Simulation summary

monoclinic HfZrMo$_{4}$O$_{16}$ in C2, #5 was studied in GW (G₀W₀@r2SCAN), where its calculated band-gap energy equals 4.59 eV.